We ran r2SCAN+rVV10 on the etch step (*O)2SiF2 + FNO(g) → (*O)SiF3 + *ONO (FNO breaking the Si-O back bond) on low-quartz SiO2 (0001) surface capped with F at 9.7 atoms per nm² (simulation box with 1.44 nm² in-plane area) and found that its shift in the cell's outward dipole moment in the adsorbed-product state, referenced to the surface before the step is 0.16 e Å.
When the etch step (*Si)SiH3 → *SiH + SiH2(g) (SiH2 leaving; once the site has reacted with 2 H2) on H-terminated Si(100)-(2×1) (one H per dimer atom) (simulation box with 1.18 nm² in-plane area) is calculated with r2SCAN+rVV10 (remark: the saddle covers only part of the step), the dipole change Δμ per cell along the outward surface normal (TS minus starting surface) is -0.01 e Å and the net charge on the reacting H atom at the transition state from Hirshfeld population analysis is -0.04 e.
When the etch step (*N)2SiF2 + HF(g) + MeOH(g) → (*N)SiF3 + *NH + CH3OH(g) (HF breaking the Si-N back bond, with MeOH as the proton's relay; once the site has reacted with 1 HF; the site also has a dative bond to *NH2) on β-Si3N4(0001) with 6.0 NH2 and 6.0 NH per nm² (1.50 nm² cell) is calculated with r2SCAN+rVV10, the Δμ⊥ per cell (outward positive, post-step minus pre-step surface, any gas product gone) is 0.05 e Å.
When the reaction F* + H* → HF(g) (recombinative desorption) at two bonded surface atoms (Si-F and Ge-H) on Si(110) slab with the remaining surface sites capped by H atoms (simulation box cross-sectional area: 1.25 nm2) is calculated with r2SCAN+rVV10, the outward dipole change Δμ per cell (TS − initial surface) is 0.08 e Å, the Hirshfeld charge Q_Hirsh (reacting Ge, TS) is -0.09 e, the Hirshfeld charge Q_Hirsh (reacting Si, TS) is 0.13 e, the Hirshfeld charge Q_Hirsh (reacting F, TS) is -0.09 e, the Hirshfeld charge Q_Hirsh (reacting H, TS) is 0.10 e and the outward dipole of the supercell after the reaction and removal of any gaseous by-product, minus that of the pre-reaction surface is 0.04 e Å.
We ran r2SCAN+rVV10 on the etch step (*Ge)3GeCl + MeOH(g) → (*Ge)3Ge(OCH3) + HCl(g) (MeOH replacing Cl) on Ge(111) with a single chlorine atom chemisorbed on each first-layer germanium atom (simulation box with 1.25 nm² in-plane area) and found that its dipole change Δμ per cell along the outward surface normal (TS minus starting surface) is 0.27 e Å, its net charge on the reacting Ge atom at the transition state from Hirshfeld population analysis is 0.17 e, its net charge on the reacting Cl atom at the transition state from Hirshfeld population analysis is -0.21 e, its net charge on the reacting O atom at the transition state from Hirshfeld population analysis is -0.12 e, its net charge on the reacting H atom at the transition state from Hirshfeld population analysis is 0.10 e and its Δμ⊥ per cell (outward positive, post-step minus pre-step surface, any gas product gone) is 0.17 e Å.
When the etch step (*N)2(*NCl)GaCl → the surface without it + GaCl(g) (GaCl leaving; once the site has reacted with 1 Cl2) on adsorbate-free GaN(10-10) (simulation box with 0.99 nm² in-plane area) is calculated with r2SCAN+rVV10, the Δμ⊥ per cell (outward positive, post-step minus pre-step surface, any gas product gone) is 0.25 e Å.
When the etch step Cl2(g) → Cl (on 1 O) + Cl (on 1 Sn) (Cl2 breaking its Cl-Cl bond) on bare rutile SnO2(110) (1.29 nm² cell) is calculated with r2SCAN+rVV10 (remark: sensitive to the slab's thickness), the shift in the cell's outward dipole moment in the adsorbed-product state, referenced to the surface before the step is -0.05 e Å.
We ran r2SCAN+rVV10 on the etch step PF3(g) → F (on 1 Zr) + PF2 (on 1 O and 2 Zr) (PF3 breaking its P-F bond) on bare (-111) surface of monoclinic ZrO2 (simulation box with 1.33 nm² in-plane area) (remark: the saddle covers only a later part of the step) and found that its dipole change Δμ per cell along the outward surface normal (TS minus starting surface) is -0.20 e Å.
We ran r2SCAN+rVV10 on the reaction GaH(g) → GaH* (adsorption of a growth species) on adsorbate-free AlN(11-20) (simulation box cross-sectional area: 1.07 nm2) and found that its change in the cell's outward dipole (with the molecule adsorbed, from the slab before adsorption) is 0.04 e Å.